Calculated properties

1. La2BiSb3 in Aem2, -3% biaxial strain in the (001) plane: GGA-PBEsol average of the two in-plane principal stresses (tension taken as positive) -4.151 GPa
2. cubic Sr$_{2}$HfTiO$_{6}$ in Fm-3m, No. 225, +2% equibiaxial strain in (001): GGA-PBEsol average of the two in-plane principal stresses (tension taken as positive) 7.109 GPa
3. rhombohedral GeSi$_{3}$ in R3m, No. 160, +2% equibiaxial strain in (0001): GGA-PBEsol average of the two in-plane principal stresses (tension taken as positive) 3.827 GPa
4. tetragonal RhNiCu in I4mm, No. 107, -1% equibiaxial strain in (001): GGA-PBE (remark: doubtful) average of the two in-plane principal stresses (tension taken as positive) -1.298 GPa
5. trigonal GaAl$_{2}$ in P-3m1, No. 164, +2.4% equibiaxial strain in (0001): LDA (remark: doubtful: the k-mesh, or the interpolation on it, may be too coarse) average of the two in-plane principal stresses (tension taken as positive) 1.687 GPa
6. orthorhombic SnGe$_{4}$Si in Imm2, No. 44, -1% equibiaxial strain in (001): GGA-PBEsol average of the two in-plane principal stresses (tension taken as positive) -1.181 GPa
7. cubic Sr$_{2}$HfFeO$_{6}$ in Fm-3m, No. 225, +1.6% equibiaxial strain in (001): r²SCAN average of the two in-plane principal stresses (tension taken as positive) 0.098 GPa
8. WMoO6 in Pmm2, +2.4% biaxial strain in the (001) plane, other dimensions held: GGA-PBE average of the two in-plane principal stresses (tension taken as positive) 10.68 GPa
9. orthorhombic FePt$_{3}$Ni$_{2}$ in Pmmm, No. 47, +1% equibiaxial strain in (001): GGA-PBE average of the two in-plane principal stresses (tension taken as positive) 3.720 GPa
10. rhombohedral In$_{3}$GaO$_{6}$ in R3, No. 146, +3% (0001) biaxial strain, out-of-plane dimension fixed: GGA-PBE average of the two in-plane principal stresses (tension taken as positive) 10.71 GPa
11. hcp Cu in P63/mmc, +1.6% biaxial strain in the (0001) plane: GGA-PBEsol (remark: doubtful) average of the two in-plane principal stresses (tension taken as positive) 4.706 GPa
12. SrPbHf2O6 in Pmm2, +1.5% biaxial strain in the (001) plane: GGA-PBE average of the two in-plane principal stresses (tension taken as positive) 4.289 GPa
13. tetragonal AgInFe$_{2}$Te$_{4}$ in I-42m, No. 121, -0.75% equibiaxial strain in (001): MACE-MPA-0 (machine-learned potential) average of the two in-plane principal stresses (tension taken as positive) -0.305 GPa
14. Cd2SeTe in R3m, -2.4% biaxial strain in the (0001) plane: GGA-PBEsol average of the two in-plane principal stresses (tension taken as positive) -1.917 GPa
15. rhombohedral Ge$_{3}$Si$_{3}$N$_{8}$ in R3, No. 146, -3.6% (0001) biaxial strain, out-of-plane dimension fixed: GGA-PBE average of the two in-plane principal stresses (tension taken as positive) -22.52 GPa
16. orthorhombic NaCaAsO$_{4}$ in Pnma, No. 62, +3% equibiaxial strain in (001): GGA-PBE average of the two in-plane principal stresses (tension taken as positive) 3.151 GPa
17. monoclinic HfSi$_{3}$O$_{8}$ in P2, No. 3, -1.5% equibiaxial strain in (001): GGA-PBE average of the two in-plane principal stresses (tension taken as positive) -8.133 GPa
18. R8 Ge in R-3, -1.5% biaxial strain in the (11-20) plane: Tersoff (force field) (remark: doubtful) average of the two in-plane principal stresses (tension taken as positive) -3.882 GPa
19. tetragonal GeSi$_{5}$N$_{8}$ in I-4, No. 82, +1.5% equibiaxial strain in (001): GGA-PBE average of the two in-plane principal stresses (tension taken as positive) 5.192 GPa
20. orthorhombic Ba$_{2}$LaCu$_{3}$O$_{7}$ in Pmmm, No. 47, -1.5% equibiaxial strain in (001): r²SCAN average of the two in-plane principal stresses (tension taken as positive) -4.451 GPa
21. KCuTiN2 in #115, (001)-plane biaxial strain: +0.5%: LDA (remark: doubtful) average of the two in-plane principal stresses (tension taken as positive) 1.442 GPa
22. tetragonal Sr$_{2}$PtTeO$_{6}$ in I4/m, No. 87, +1.5% (100) biaxial strain, out-of-plane dimension fixed: GGA-PBE average of the two in-plane principal stresses (tension taken as positive) 4.523 GPa
23. W2Si3C5 in I-4m2, -2% biaxial strain in the (001) plane: GGA-PBEsol average of the two in-plane principal stresses (tension taken as positive) -7.632 GPa
24. tetragonal Sr$_{2}$ZrTiO$_{6}$ in I4/m, No. 87, +1.5% (100) biaxial strain, out-of-plane dimension fixed: GGA-PBEsol average of the two in-plane principal stresses (tension taken as positive) 5.806 GPa
25. SnSb in Pmna, -1% biaxial strain in the (001) plane: GGA-PBE average of the two in-plane principal stresses (tension taken as positive) -0.674 GPa
26. tetragonal CuO in P4$_{2}$/mmc, No. 131, +1.5% equibiaxial strain in (001): GGA-PBE (remark: doubtful) average of the two in-plane principal stresses (tension taken as positive) 2.513 GPa
27. ScIn2GaO6 in R3, -2% biaxial strain in the (0001) plane: GGA-PBE average of the two in-plane principal stresses (tension taken as positive) -6.854 GPa
28. orthorhombic Hf$_{2}$NiCu in Amm2, No. 38, -0.8% equibiaxial strain in (010): GGA-PBEsol (remark: doubtful) average of the two in-plane principal stresses (tension taken as positive) -1.547 GPa
29. rhombohedral CdSnF$_{6}$ in R-3, No. 148, +4.5% (0001) biaxial strain, out-of-plane dimension fixed: GGA-PBE average of the two in-plane principal stresses (tension taken as positive) 0.877 GPa
30. tetragonal Cs$_{2}$RbTaO$_{8}$ in I-42m, No. 121, +3% (001) biaxial strain, out-of-plane dimension fixed: LDA average of the two in-plane principal stresses (tension taken as positive) 2.633 GPa
31. orthorhombic Ba$_{2}$ZrTiO$_{6}$ in Pmm2, No. 25, -3% (001) biaxial strain, out-of-plane dimension fixed: GGA-PBEsol average of the two in-plane principal stresses (tension taken as positive) -14.31 GPa
32. orthorhombic SiGeC$_{14}$ in Imm2, No. 44, -1.5% equibiaxial strain in (001): GGA-PBE average of the two in-plane principal stresses (tension taken as positive) -12.08 GPa